SmZnSn [#194] was studied in r2SCAN, where its closest Zn–Sn contact distance equals 2.69 angstrom, its closest Sm–Zn contact distance equals 3.00 angstrom and its closest Sm–Sn contact distance equals 3.22 angstrom.
NH4LiBeF4 [#33] was studied in r2SCAN, where its electron density-of-states effective mass equals 0.65 m_e, its N_C (300 K) equals 1.3e+19 per cm³, its E_CB2 − E_CB1 equals 1.28 eV, its hole effective mass equals 19 m_e, its hole density-of-states effective mass equals 15 m_e and its N_v at 300 K equals 1.5e+21 per cm³.
Within r2SCAN, LiCrAsO [Pmma] is found to have a Bader volume averaged over Li sites of 3.4 Å³, a Bader volume averaged over Cr sites of 9.4 Å³, a Bader volume averaged over As sites of 29.1 Å³ and a Bader volume averaged over O sites of 14.7 Å³.
CoFeCrO4 [#76] was studied in r2SCAN+U shifted to the HSE06 gap, where its photon energy hν at the 1 per micron onset of direct absorption equals 3.10 eV, its calculated absorption threshold measured from the band-gap energy equals 0.15 eV, its photon energy hν at the 10 per micron onset of direct absorption equals 3.27 eV, its α at 589 nm (direct transitions only) equals 0.00 per μm and its ideal solar cell efficiency η (thickness L = 0.5 μm, direct absorption) equals 3.3 %.
Within r2SCAN, VIr7 [Fm-3m] is found to have an electron occupation of the 3d subshell per vanadium atom of 3.8, an E_F-referenced center of mass of the occupied V 3d partial DOS of -2.64 eV, an electron occupation of the 5d subshell per iridium atom of 7.9 and an E_F-referenced center of mass of the occupied Ir 5d partial DOS of -3.96 eV.
AgNO3 [#160] was studied in r2SCAN, where its Bader volume averaged over Ag sites equals 18.5 Å³, its Bader volume averaged over N sites equals 5.6 Å³ and its Bader volume averaged over O sites equals 12.3 Å³.
Lu4O4Se3 [#38] was studied in r2SCAN, where its electron occupation of the 4p subshell per selenium atom equals 4.4 and its centroid of the occupied Se 4p PDOS (E_VBM = 0) equals -2.92 eV.
Within r2SCAN, huntite-type TbAl3(BO3)4 (remark: 4f levels left out) is found to have a rate of change of the band gap with pressure of 12.8 meV/GPa, a calculated volume deformation potential of the band gap a_V of -2.51 eV, a calculated dE_g^dir/d ln V of -2.37 eV and a modulus of hydrostatic compression of 197 GPa.
VCo8 [#139] was studied in r2SCAN, where its Bader volume averaged over V sites equals 9.4 Å³ and its Bader volume averaged over Co sites equals 11.2 Å³.
FeVAsO6 [#102] was studied in r2SCAN+U shifted to the HSE06 gap, where its refractive index perpendicular to the c axis at 589 nm equals 2.42 and its n (E ∥ c, λ = 589 nm) equals 2.56.
Ca5Zn2Bi [#140] was studied in r2SCAN, where its DOS at the Fermi level equals 0.69 per eV per atom.
Within r2SCAN, cementite-type Pd3P is found to have a Bader volume averaged over Pd sites of 15.6 Å³ and a Bader volume averaged over P sites of 11.8 Å³.
Within r2SCAN, Y2IrPd3Ga4 [#115] is found to have a C11 of 150 GPa, a C12 of 118 GPa, a C13 of 116 GPa, a C33 of 154 GPa, a C44 of 36.5 GPa and a C66 of 47.6 GPa.
PtAu2Sn2Bi2 [#12] was studied in r2SCAN, where its density of states at the Fermi level with spin-orbit coupling equals 0.35 per eV per atom.
Ti4CP2 [Pbam] was studied in r2SCAN, where its spectral reflectance R(λ) at 450 nm equals 39 %, its spectral reflectance R(λ) at 550 nm equals 41 %, its spectral reflectance R(λ) at 633 nm equals 43 % and its spectral reflectance R(λ) at 650 nm equals 44 %.
La2HfRh4As3 [P-4m2] was studied in r2SCAN, where its DOS at the Fermi level equals 0.56 per eV per atom.
Sr2CuAg3 [#69] was studied in r2SCAN, where its ω_p equals 4.75 eV, its √⟨v_F²⟩ equals 7.92 ×10⁵ m/s, its figure of merit ρ_0λ equals 18.2 ×10⁻¹⁶ Ω m², its minimum plasma frequency equals 4.02 eV, its ħω_p (max) equals 5.16 eV and its ρ_0λ along the best axis equals 15.7 ×10⁻¹⁶ Ω m².
LaSiTe3 [P21/c] was studied in r2SCAN+rVV10, where its principal EFG component V_zz at the La site equals -5.11 ×10²¹ V/m², its η of the EFG at La equals 0.90, its La quadrupolar coupling constant C_Q (absolute value) equals 25.5 MHz, its highest NQR transition frequency for La equals 4.98 MHz, its principal EFG component V_zz at the Si site equals -2.89 ×10²¹ V/m² and its η of the EFG at Si equals 0.34.
NaLi2CuBr4 [#121] was studied in r2SCAN+rVV10, where its VB1–VB2 splitting equals 0.00 eV.
Within r2SCAN shifted to the HSE06 gap, Ba2LuBiO6 [#148] is found to have a refractive index perpendicular to the c axis at 589 nm of 2.14 and a n (E ∥ c, λ = 589 nm) of 2.13.
Within r2SCAN+U, MnZrTaO6 [#102] is found to have a Curie–Weiss temperature of -26 K.
Ca2Pd [#189] was studied in r2SCAN, where its spectral reflectance R(λ) at 450 nm equals 45 %, its spectral reflectance R(λ) at 550 nm equals 59 %, its spectral reflectance R(λ) at 633 nm equals 64 % and its spectral reflectance R(λ) at 650 nm equals 64 %.
Within r2SCAN+rVV10, LaAgSnTe3 [P21/m] is found to have a Bader volume averaged over Ag sites of 20.8 Å³, a Bader volume averaged over La sites of 23.9 Å³, a Bader volume averaged over Sn sites of 24.7 Å³ and a Bader volume averaged over Te sites of 39.9 Å³.
Within r2SCAN, CaCo2Zn [#160] is found to have a Zn quadrupolar coupling constant C_Q (absolute value) of 21.4 MHz and a highest NQR transition frequency for Zn of 6.43 MHz.